{"formula": "baddeleyite (zirconia)", "case": "H interstitial adjacent to substitutional N on the O site (Hᵢ–N_O), charge -1, spin 1/2, on the O site with 3 Zr at a mean 2.09 Å, about C1 symmetry, nucleus: Zr with 7 O at 2.03 to 2.30 Å, 3.97 Å from the atom with the most spin", "xc": "HSE06", "remark": "hardly checked against measurements for such a metal; this charge is never the stable one; much of the isotropic part may be the PAW potential's error; the isotropic part is numerically unsure by about 3 MHz; the orbital term is left out, and may be large; the isotropic part lacks core polarization", "⁹¹Zr isotropic hyperfine coupling constant [MHz]": 6.01}